crystal & space group & system & theory & remark & result \\
\hline
bare (0001) β-Si$_3$N$_4$ & - & surface N atom (bonded to 2 Si, and to C and Mg of the adsorbate; 0.5 Å below the adsorbate-free surface's top heavy atom) beside reacted MgCp2 (split into C5H5Mg (on N and Si) and C5H5 (on Si)), areal coverage of 0.67 per square nanometer & r²SCAN on r²SCAN+rVV10 geometries & the surface is metastable, as it has a lower form; other products may be lower & net Bader charge of the nitrogen atom in the ground state -1.96 e; Bader charge on core-ionised N, counting the hole's positive charge -1.56 e \\
NH/TiN(111) (1 ML, bulk-continuation N sites) & - & N atom (in C6H18N3Zr; bonded to 2 C and Zr; accepting an H bond from N; one of 3 alike) of the adsorbed product of the step N-H* + Zr(NMe2)4 → N-Zr(NMe2)3* + HNMe2, areal coverage of 1.08 per square nanometer & r²SCAN on r²SCAN+rVV10 geometries & an idealized termination; the product may have lower forms; the hole is probably overscreened in this small cell & Bader charge on core-ionised N, counting the hole's positive charge -1.20 e; Bader electron gain ΔN of the adsorbate in response to core ionization (overestimates the transferred charge) 0.42 \\
bare Cu(111) & - & N atom (bonded to 2 C and Zr; N-C 1.45 Å, N-Zr 2.08 Å) of intact adsorbed Zr(NMe2)4, coverage 0.67 per nm² & r²SCAN on r²SCAN+rVV10 geometries & - & net Bader charge of the nitrogen atom in the ground state -1.27 e \\
IrO$_2$ & P4$_2$/mnm & migration of the N interstitial, kick-out configuration with N in place of O at the energy minimum, taken at the highest saddle for 3D migration, with 2 O and 2 Ir around N & r2SCAN meta-GGA & - & Bader charge on N -0.25 e; QTAIM atomic basin volume of N 8.2 Å^3 \\
monoclinic HfO$_2$(010) sandwiched between TiN(001) electrodes with an excess of 7.5 O atoms/nm² & - & N atom (bonded to 4 Ti at 2.02 to 2.17 Å and 1 Al at 2.06 Å; bonded to the added Al; 0.3 Å into the electrode from the electrode's outer plane) at Al on Ti's site (in the electrode's outer plane) in a stack & r2SCAN meta-GGA & one small model of the interface & ground-state net Bader charge on the nitrogen atom -1.78 e \\
hydroxyl-terminated hexagonal La$_2$O$_3$(0001) with a surface OH density of 10.0 nm⁻² & - & N atom (in C6H18N3Ta; bonded to 2 C and Ta; N-C 1.44 to 1.45 Å, N-Ta 2.04 Å) of the adsorbed product of the step O-H* + O-Ta(NMe2)4* → (O)2Ta(NMe2)3* + HNMe2 (earlier: Ta(NMe2)5 binds at O-H and loses NMe2 as HNMe2), areal coverage of 0.83 per square nanometer & r²SCAN on r²SCAN+rVV10 geometries & one of several forms of this termination; the surface is metastable, as it has a lower form; the product may have lower forms; a little less sure, as it converged slowly & Bader charge on core-ionised N, counting the hole's positive charge -1.20 e; Bader electron gain ΔN of the adsorbate in response to core ionization (overestimates the transferred charge) 0.22 \\
(110) surface of molybdenum with a 2×1 superstructure of oxygen in threefold hollows at half-monolayer coverage & - & N atom (in C3H8N; bonded to 2 C, and to 2 Mo of the surface) of reacted Zr(NEtMe)4 (split into C9H24N3Zr (on Mo and O) and C3H8N (on Mo)), areal coverage of 0.55 per square nanometer & r²SCAN on r²SCAN+rVV10 geometries & other products may be lower & net Bader charge of the nitrogen atom in the ground state -1.19 e; Bader charge on core-ionised N, counting the hole's positive charge -1.18 e; Bader electron gain ΔN of the adsorbate in response to core ionization (overestimates the transferred charge) 0.62 \\
hydroxylated monoclinic ZrO$_2$ ($\bar{1}$11) facet with 4.5 μ-OH groups per nm² & - & N atom (in C4H11N2Zr; bonded to 2 C and Zr) of the adsorbed product of the step O-Zr(NMe2)3* → O-Zr(NMe2)(NMeCH2)* + HNMe2 (earlier: Zr(NMe2)4 binds at O-H and loses NMe2 as HNMe2), areal coverage of 0.75 per square nanometer & r²SCAN on r²SCAN+rVV10 geometries & the product may have lower forms & net Bader charge of the nitrogen atom in the ground state -1.33 e; Bader charge on core-ionised N, counting the hole's positive charge -1.23 e; Bader electron gain ΔN of the adsorbate in response to core ionization (overestimates the transferred charge) 0.29 \\
hydroxylated monoclinic HfO$_2$ (001) facet with 7.6 μ-OH groups per nm² & - & N atom (in C8H26N4Zr; bonded to 2 C and Zr; one of 2 alike) of reacted Zr(NMe2)4 (turned into C8H26N4Zr (with H2 from the slab, on O)), areal coverage of 0.95 per square nanometer & r²SCAN on r²SCAN+rVV10 geometries & other products may be lower & net Bader charge of the nitrogen atom in the ground state -1.29 e; Bader charge on core-ionised N, counting the hole's positive charge -1.21 e; Bader electron gain ΔN of the adsorbate in response to core ionization (overestimates the transferred charge) 0.16; full span of initial-state N 1s XPS shifts within the set of like atoms (highest − lowest) 0.10 eV \\
one nitrogen atom introduced into the amorphous Ru$_{80}$P$_{20}$ structure & - & in one cell, at the highest saddle of the easiest endless path, with nearby atoms Ru 1.87, Ru 1.89, Ru 1.95, Ru 2.00 Å away & r2SCAN meta-GGA & a learned potential made the glass & N Bader charge -0.97 e; rough estimate of the partial volume of nitrogen 10.8 Å^3; Δr$_{max}$ over all host atoms (found for Ru) 0.53 Å \\
AlN(10-10), with one NH2 on each top Al and one H on each top N & - & surface N atom (bonded to 3 Al, and to Zn of the adsorbate; 1.8 Å below the adsorbate-free surface's top heavy atom) beside the adsorbed product of the step N-H* + ZnEt2 → N-ZnEt* + C2H6, coverage 1.08 per nm² & r²SCAN on r²SCAN+rVV10 geometries & the product may have lower forms & net Bader charge of the nitrogen atom in the ground state -2.22 e; Bader charge on core-ionised N, counting the hole's positive charge -1.68 e \\
NiSi$_2$ & Fm$\bar{3}$m & migration of the N interstitial, highest saddle point along the three-dimensional migration path, N adjacent to 2 Si and 2 Ni & r2SCAN meta-GGA & - & Bader charge on N -2.06 e; QTAIM atomic basin volume of N 12.2 Å^3 \\
hydroxylated wurtzite ZnO(0001), with 5.6 bridging OH per nm² & - & N atom (in C5H13InNO; bonded to 3 C) of the adsorbed product of the step O-InMe(dmp)* + H2O → O-In(OH)(dmp)* + CH4 (earlier: InMe2(dmp) binds at O-H and loses Me as CH4; dmp = 3-dimethylaminopropyl), coverage 0.92 per nm² & r²SCAN on r²SCAN+rVV10 geometries & the slab has an unscreened polarization field; the product may have lower forms & net Bader charge of the nitrogen atom in the ground state -1.14 e; Bader charge on core-ionised N, counting the hole's positive charge -1.14 e; Bader electron gain ΔN of the adsorbate in response to core ionization (overestimates the transferred charge) 0.14 \\
one nitrogen atom introduced into the amorphous Ta$_4$N structure & - & in one cell, at the highest saddle of the easiest endless path, with nearby atoms Ta 1.96, Ta 2.00, Ta 2.20, Ta 2.26, Ta 2.31 Å away & r2SCAN meta-GGA & a learned potential made the glass & N Bader charge -1.69 e; rough estimate of the partial volume of nitrogen 7.6 Å^3; Δr$_{max}$ over all host atoms (found for Ta) 0.32 Å \\
clean (111) surface of aluminum & - & N atom (bonded to 2 H and N) of intact adsorbed N2H4, areal coverage of 0.91 per square nanometer & r²SCAN on r²SCAN+rVV10 geometries & - & net Bader charge of the nitrogen atom in the ground state -0.76 e; Bader charge on core-ionised N, counting the hole's positive charge -0.96 e; Bader electron gain ΔN of the adsorbate in response to core ionization (overestimates the transferred charge) 0.57 \\
clean MgO(100) & - & N atom (bonded to C and W) of intact adsorbed W(NtBu)2(NMe2)2, areal coverage of 0.57 per square nanometer & r²SCAN on r²SCAN+rVV10 geometries & less sure, as electrons probably drifted into a level that the hole pulls down & Bader charge on core-ionised N, counting the hole's positive charge -1.11 e; Bader electron gain ΔN of the adsorbate in response to core ionization (overestimates the transferred charge) 0.19 \\
OH-terminated amorphous Al$_2$O$_3$ (7.2 OH nm⁻²) & - & N atom (in a molecule with no bond to the surface; bonded to 2 C and Si; accepting an H bond from O) of intact adsorbed SiH3(NiPr2), areal coverage of 0.90 per square nanometer & r²SCAN on r²SCAN+rVV10 geometries & one small patch, and a learned potential made the glass; the surface is metastable, as it has a lower form & net Bader charge of the nitrogen atom in the ground state -1.51 e; Bader charge on core-ionised N, counting the hole's positive charge -1.33 e; Bader electron gain ΔN of the adsorbate in response to core ionization (overestimates the transferred charge) 0.11 \\
bare bixbyite In2O3(111) & - & N atom (bonded to 2 C and Hf; one of 2 alike) of intact adsorbed Hf(NMe2)4, coverage 0.56 per nm² & r²SCAN on r²SCAN+rVV10 geometries & - & net Bader charge of the nitrogen atom in the ground state -1.27 e; Bader charge on core-ionised N, counting the hole's positive charge -1.19 e; Bader electron gain ΔN of the adsorbate in response to core ionization (overestimates the transferred charge) 0.19; full span of initial-state N 1s XPS shifts within the set of like atoms (highest − lowest) 0.16 eV \\
GaN(10$\bar{1}$0) with coadsorbed NH$_2$ and H, one on each first-layer Ga and N atom, respectively & - & surface N atom (bonded to 3 Ga, and to Ga of the adsorbate; 1.7 Å below the adsorbate-free surface's top heavy atom) beside the adsorbed product of the step N-H* + GaMe3 → N-GaMe2* + CH4, areal coverage of 1.01 per square nanometer & r²SCAN on r²SCAN+rVV10 geometries & the product may have lower forms & net Bader charge of the nitrogen atom in the ground state -1.61 e; Bader charge on core-ionised N, counting the hole's positive charge -1.35 e \\
α-cristobalite SiO$_2$(101) slab with single (Q3) silanols at a coverage of 4.9 nm⁻² & - & N atom (in C9H24N3O3Zr; bonded to 2 C and Zr; one of 3 alike) of the adsorbed product of the step O-Zr(NEtMe)3* + O3 → O-Zr(NEtMe)2(NMeCHMe-OOOH)* (earlier: Zr(NEtMe)4 binds at O-H and loses NEtMe as HNEtMe), areal coverage of 0.61 per square nanometer & r²SCAN on r²SCAN+rVV10 geometries & the product may have lower forms & net Bader charge of the nitrogen atom in the ground state -1.29 e; Bader charge on core-ionised N, counting the hole's positive charge -1.21 e; Bader electron gain ΔN of the adsorbate in response to core ionization (overestimates the transferred charge) 0.11; full span of initial-state N 1s XPS shifts within the set of like atoms (highest − lowest) 0.30 eV \\
bare Ta(110) & - & N atom (in C6H14NSi; bonded to 2 C and Si) of reacted SiH3(NiPr2) (split into C6H14NSi (on Ta) and 3 × H (on Ta)), coverage 0.81 per nm² & r²SCAN on r²SCAN+rVV10 geometries & other products may be lower & net Bader charge of the nitrogen atom in the ground state -1.54 e; Bader charge on core-ionised N, counting the hole's positive charge -1.34 e; Bader electron gain ΔN of the adsorbate in response to core ionization (overestimates the transferred charge) 0.78 \\
θ-TaN(0001), with a full layer of NH in the places of the next N & - & surface N atom (bonded to H and 3 Ta, and to Hf of the adsorbate; 0.1 Å above the adsorbate-free surface's top heavy atom; one of 2 alike) beside the adsorbed product of the step N-H* + Hf(NMe2)4 → N-Hf(NMe2)3* + HNMe2, coverage 1.12 per nm² & r²SCAN on r²SCAN+rVV10 geometries & an idealized termination; the program warned about the relaxation's electronic state; the product may have lower forms & net Bader charge of the nitrogen atom in the ground state -1.53 e; Bader charge on core-ionised N, counting the hole's positive charge -1.36 e; full span of initial-state N 1s XPS shifts within the set of like atoms (highest − lowest) 0.08 eV \\
bare, unpassivated (001) surface of the C54 polymorph of TiSi$_2$ & - & N atom (in C9H17N2Zr; bonded to 2 C and Zr) of reacted ZrCp(NMe2)3 (split into C9H17N2Zr (on Si and Ti) and C2H6N (on Ti)), areal coverage of 0.64 per square nanometer & r²SCAN on r²SCAN+rVV10 geometries & the thin slab distorts; the surface is metastable, as it has a lower form; other products may be lower & net Bader charge of the nitrogen atom in the ground state -1.21 e; Bader charge on core-ionised N, counting the hole's positive charge -1.18 e; Bader electron gain ΔN of the adsorbate in response to core ionization (overestimates the transferred charge) 0.68 \\
clean (111) surface of iridium & - & N atom (in C8H24N4Ta; bonded to 2 C and Ta, and to Ir of the surface; one of 2 alike) of the adsorbed product of the step Ta(NMe2)5 → Ta(NMe2)4* + NMe2*, areal coverage of 0.98 per square nanometer & r²SCAN on r²SCAN+rVV10 geometries & the product may have lower forms & net Bader charge of the nitrogen atom in the ground state -1.13 e; Bader charge on core-ionised N, counting the hole's positive charge -1.15 e; Bader electron gain ΔN of the adsorbate in response to core ionization (overestimates the transferred charge) 0.74; full span of initial-state N 1s XPS shifts within the set of like atoms (highest − lowest) 0.22 eV \\
clean (111) surface of platinum & - & N atom (in C6H18N3Ti; bonded to 2 C and Ti, and to Pt of the surface; one of 2 alike) of the adsorbed product of the step Ti(NMe2)4 → Ti(NMe2)3* + NMe2*, areal coverage of 0.94 per square nanometer & r²SCAN on r²SCAN+rVV10 geometries & the program warned about the relaxation's electronic state; the product may have lower forms & net Bader charge of the nitrogen atom in the ground state -1.14 e; Bader charge on core-ionised N, counting the hole's positive charge -1.16 e; Bader electron gain ΔN of the adsorbate in response to core ionization (overestimates the transferred charge) 0.74 \\